{"formula": "hydrogen interstitial (H_i) in a-In-Ga-Zn-O with In:Ga:Zn = 5:1:6", "case": "in charge state +1, bonded as H–O(Zn)(In)2 with O–Zn 2.01 Å and O–In 2.16, 2.29 Å, next O 1.58 Å from H", "xc": "r²SCAN", "remark": "a learned potential made the glass; this method's wavenumbers just missed their lab check", "harmonic ν(O-H) [cm^-1]": 2784, "length of the O–H bond [Å]": 1.013, "QB(H) [e]": 0.63}
{"formula": "interstitial H in amorphous In-Ga-Zn oxide (In:Ga:Zn = 2:1:2)", "case": "charge -1, as a hydroxyl whose O is bonded to Ga at 1.99 Å, In at 2.25 Å, In at 2.30 Å, with the next O 1.49 Å from H", "xc": "r²SCAN", "remark": "a learned potential made the glass; this method's wavenumbers just missed their lab check", "harmonic ν(O-H) [cm^-1]": 2536, "length of the O–H bond [Å]": 1.025, "QB(H) [e]": 0.64}
{"formula": "interstitial H in amorphous In-Zn oxide (In:Zn = 5:1)", "case": "charge +1, as a hydroxyl whose O is bonded to Zn at 2.02 Å, In at 2.18 Å, In at 2.37 Å, with the next O 1.79 Å from H", "xc": "r²SCAN", "remark": "a learned potential made the glass; this method's wavenumbers just missed their lab check", "harmonic ν(O-H) [cm^-1]": 3191, "length of the O–H bond [Å]": 0.992, "QB(H) [e]": 0.61}
{"formula": "H at an interstitial site in a-InGaZnO₄", "case": "+1 charge state, Zn–OH–In hydroxyl, d(Zn–O) = 1.93 Å, d(In–O) = 2.08 Å, d(H···O) = 1.8 Å to the next O", "xc": "r²SCAN", "remark": "a learned potential made the glass; this method's wavenumbers just missed their lab check", "harmonic ν(O-H) [cm^-1]": 3322, "length of the O–H bond [Å]": 0.986, "QB(H) [e]": 0.63}
{"formula": "hydrogen interstitial (H_i) in a-In-Ga-Zn-O with In:Ga:Zn = 3:2:1", "case": "-1 charge, hydroxyl H on an O linked to In at 2.21, 2.22, 2.55 Å, next O at 2.38 Å from H", "xc": "r²SCAN", "remark": "a learned potential made the glass; this method's wavenumbers just missed their lab check", "harmonic ν(O-H) [cm^-1]": 3681, "length of the O–H bond [Å]": 0.969, "QB(H) [e]": 0.55}
{"formula": "hydrogen interstitial (H_i) in a-In-Ga-Zn-O with In:Ga:Zn = 1:4:1", "case": "q = -1, hydroxyl site: O coordinated by In (2.11 Å), In (2.17 Å), next O 2.01 Å away from H", "xc": "r²SCAN", "remark": "a learned potential made the glass; this method's wavenumbers just missed their lab check", "harmonic ν(O-H) [cm^-1]": 3561, "length of the O–H bond [Å]": 0.974, "QB(H) [e]": 0.60}
{"formula": "hydrogen interstitial (H_i) in a-In-Ga-Zn-O with In:Ga:Zn = 1:3:2", "case": "charge state +1, H forms a hydroxyl on an O with two Ga neighbours (1.93, 1.94 Å) and one Zn (2.15 Å), nearest other O 1.55 Å from H", "xc": "r²SCAN", "remark": "a learned potential made the glass; this method's wavenumbers just missed their lab check", "harmonic ν(O-H) [cm^-1]": 2864, "length of the O–H bond [Å]": 1.006, "QB(H) [e]": 0.62}
{"formula": "interstitial H in amorphous In-Ga oxide (In:Ga = 1:5)", "case": "charge -1, as a hydroxyl whose O is bonded to Ga at 1.98 Å, In at 2.29 Å, In at 2.57 Å, with the next O 1.84 Å from H", "xc": "r²SCAN", "remark": "a learned potential made the glass; this method's wavenumbers just missed their lab check", "harmonic ν(O-H) [cm^-1]": 3494, "length of the O–H bond [Å]": 0.976, "QB(H) [e]": 0.61}
{"formula": "interstitial H in amorphous In-Ga-Zn oxide (In:Ga:Zn = 4:1:1)", "case": "charge -1, as a hydroxyl whose O is bonded to Ga at 1.99 Å, In at 2.23 Å, with the next O 1.68 Å from H", "xc": "r²SCAN", "remark": "a learned potential made the glass; this method's wavenumbers just missed their lab check", "harmonic ν(O-H) [cm^-1]": 3148, "length of the O–H bond [Å]": 0.992, "QB(H) [e]": 0.61}
{"formula": "H at an interstitial site in a-Ga₂O₃", "case": "charge -1, as a hydroxyl whose O is bonded to Ga at 1.78 Å, with the next O 1.67 Å from H", "xc": "r²SCAN", "remark": "a learned potential made the glass; this method's wavenumbers just missed their lab check", "harmonic ν(O-H) [cm^-1]": 3402, "length of the O–H bond [Å]": 0.978, "QB(H) [e]": 0.62}
{"formula": "hydrogen interstitial (H_i) in a-In-Ga-Zn-O with In:Ga:Zn = 2:2:1", "case": "-1 charge, hydroxyl H on an O linked to In at 2.17, 2.26, 2.46 Å, next O at 1.82 Å from H", "xc": "r²SCAN", "remark": "a learned potential made the glass; this method's wavenumbers just missed their lab check", "harmonic ν(O-H) [cm^-1]": 3269, "length of the O–H bond [Å]": 0.988, "QB(H) [e]": 0.60}
{"formula": "hydrogen interstitial (H_i) in a-In-Ga-Zn-O with In:Ga:Zn = 3:1:2", "case": "-1 charge state, Ga–OH–In hydroxyl, d(Ga–O) = 1.84 Å, d(In–O) = 2.21 Å, d(H···O) = 2.08 Å to the next O", "xc": "r²SCAN", "remark": "a learned potential made the glass; this method's wavenumbers just missed their lab check", "harmonic ν(O-H) [cm^-1]": 3718, "length of the O–H bond [Å]": 0.966, "QB(H) [e]": 0.60}
{"formula": "interstitial H in amorphous In-Ga-Zn oxide (In:Ga:Zn = 2:1:3)", "case": "charge -1, as a hydroxyl whose O is bonded to In at 2.17 Å, In at 2.28 Å, In at 2.46 Å, with the next O 1.4 Å from H", "xc": "r²SCAN", "remark": "a learned potential made the glass; this method's wavenumbers just missed their lab check", "harmonic ν(O-H) [cm^-1]": 2098, "length of the O–H bond [Å]": 1.051, "QB(H) [e]": 0.62}
{"formula": "interstitial H in amorphous In-Ga oxide (In:Ga = 1:2)", "case": "charge +1, as a hydroxyl whose O is bonded to Ga at 1.96 Å, In at 2.23 Å, with the next O 2.37 Å from H", "xc": "r²SCAN", "remark": "a learned potential made the glass; this method's wavenumbers just missed their lab check", "harmonic ν(O-H) [cm^-1]": 3646, "length of the O–H bond [Å]": 0.971, "QB(H) [e]": 0.59}
{"formula": "a-In-Ga-O (In:Ga = 2:1) containing an H_i defect", "case": "+1 charge, hydroxyl H on an O linked to In at 2.17, 2.19, 2.24 Å, next O at 1.58 Å from H", "xc": "r²SCAN", "remark": "a learned potential made the glass; this method's wavenumbers just missed their lab check", "harmonic ν(O-H) [cm^-1]": 2804, "length of the O–H bond [Å]": 1.013, "QB(H) [e]": 0.62}
{"formula": "a-Ga-Zn-O (Ga:Zn = 1:1) containing an H_i defect", "case": "q = +1, hydroxyl site: O coordinated by Ga (1.87 Å), Ga (2.06 Å), next O 2.28 Å away from H", "xc": "r²SCAN", "remark": "a learned potential made the glass; this method's wavenumbers just missed their lab check", "harmonic ν(O-H) [cm^-1]": 3632, "length of the O–H bond [Å]": 0.972, "QB(H) [e]": 0.60}
{"formula": "hydrogen interstitial (H_i) in a-In-Ga-Zn-O with In:Ga:Zn = 4:2:3", "case": "charge state -1, H forms a hydroxyl on an O with two Zn neighbours (1.96, 1.97 Å) and one In (2.63 Å), nearest other O 1.83 Å from H", "xc": "r²SCAN", "remark": "a learned potential made the glass; this method's wavenumbers just missed their lab check", "harmonic ν(O-H) [cm^-1]": 3363, "length of the O–H bond [Å]": 0.982, "QB(H) [e]": 0.61}
{"formula": "interstitial H in amorphous In-Si oxide (In:Si = 5:1)", "case": "charge -1, as a hydroxyl whose O is bonded to In at 2.12 Å, In at 2.23 Å, In at 2.25 Å, with the next O 1.41 Å from H", "xc": "r²SCAN", "remark": "a learned potential made the glass; this method's wavenumbers just missed their lab check", "harmonic ν(O-H) [cm^-1]": 2207, "length of the O–H bond [Å]": 1.045, "QB(H) [e]": 0.64}
{"formula": "a-In-Zn-O (In:Zn = 1:2) containing an H_i defect", "case": "charge state -1, H forms a hydroxyl on an O with two Zn neighbours (2.03, 2.05 Å) and one In (2.25 Å), nearest other O 1.79 Å from H", "xc": "r²SCAN", "remark": "a learned potential made the glass; this method's wavenumbers just missed their lab check", "harmonic ν(O-H) [cm^-1]": 3197, "length of the O–H bond [Å]": 0.992, "QB(H) [e]": 0.62}
{"formula": "hydrogen interstitial (H_i) in a-In-Ga-Zn-O with In:Ga:Zn = 1:3:6", "case": "in charge state -1, bonded as H–O(Ga)(Zn)2 with O–Ga 2.00 Å and O–Zn 2.10, 2.15 Å, next O 1.75 Å from H", "xc": "r²SCAN", "remark": "a learned potential made the glass; this method's wavenumbers just missed their lab check", "harmonic ν(O-H) [cm^-1]": 3266, "length of the O–H bond [Å]": 0.987, "QB(H) [e]": 0.62}
{"formula": "interstitial H in amorphous Ga-Zn oxide (Ga:Zn = 2:1)", "case": "charge +1, as a hydroxyl whose O is bonded to Ga at 1.86 Å, Zn at 1.93 Å, with the next O 1.59 Å from H", "xc": "r²SCAN", "remark": "a learned potential made the glass; this method's wavenumbers just missed their lab check", "harmonic ν(O-H) [cm^-1]": 2964, "length of the O–H bond [Å]": 1.001, "QB(H) [e]": 0.63}
{"formula": "hydrogen interstitial (H_i) in a-In-Sn-Zn-O with In:Sn:Zn = 3:1:2", "case": "in charge state -1, bonded as H–O(Zn)(In)2 with O–Zn 2.13 Å and O–In 2.22, 2.34 Å, next O 2.69 Å from H", "xc": "r²SCAN", "remark": "a learned potential made the glass; this method's wavenumbers just missed their lab check", "harmonic ν(O-H) [cm^-1]": 3507, "length of the O–H bond [Å]": 0.973, "QB(H) [e]": 0.50}
{"formula": "a-In-Ga-O (In:Ga = 1:1) containing an H_i defect", "case": "q = +1, hydroxyl site: O coordinated by In (2.07 Å), In (2.18 Å), next O 1.77 Å away from H", "xc": "r²SCAN", "remark": "a learned potential made the glass; this method's wavenumbers just missed their lab check", "harmonic ν(O-H) [cm^-1]": 3382, "length of the O–H bond [Å]": 0.982, "QB(H) [e]": 0.61}
{"formula": "a-Ga-Zn-O (Ga:Zn = 5:1) containing an H_i defect", "case": "q = +1, hydroxyl site: O coordinated by Ga (1.91 Å), Ga (1.91 Å), next O 2.05 Å away from H", "xc": "r²SCAN", "remark": "a learned potential made the glass; this method's wavenumbers just missed their lab check", "harmonic ν(O-H) [cm^-1]": 3616, "length of the O–H bond [Å]": 0.971, "QB(H) [e]": 0.59}